Sc2Se3 [#70] by hybrid DFT (HSE06) => computed E_g 1.46 eV; vs lab value: band gap 2.13 eV
Na3BN2 [P21/c] by hybrid DFT (HSE06) => computed E_g 2.89 eV
BaAl2H8 [#128] by DFT (r2SCAN) => incompressibility 35 GPa
Mn4Co3 [#148], (01-12) face by DFT (r2SCAN) => surface energy per unit area 2.58 J/m²
L21 Co2NbAl, (211) face by r2SCAN+rVV10 => surface energy per unit area 3.23 J/m²
LuWO4 [#13] by r2SCAN+U => volume 11.8 A^3/atom
Sr3Ta2O7 [#139] by DFT (PBEsol) => volume 13.8 A^3/atom
Ru3Al2Si4 [#63] by DFT (r2SCAN) => net magnetization 0.00 μB per atom